Calculated properties

vdW-DF-cx run on monoclinic Ti-W-Al compound TiWAl6 (C2/m, monoclinic), Zr atom occupying a Ti lattice site, 1 in 6 (remark: doubtful: it includes the strain energy of another functional's geometry) finished: energy of substitution = -0.09 eV
rSCAN run on orthorhombic lanthanum aluminum oxide (LaAlO3) (Imma, orthorhombic) (remark: doubtful: it includes the strain energy of another functional's geometry) finished: formation enthalpy = -3.70 eV per atom; vs measured: LaAlO3 (perovskite, R-3c): formation enthalpy = -1801.6 kJ/mol (298 K)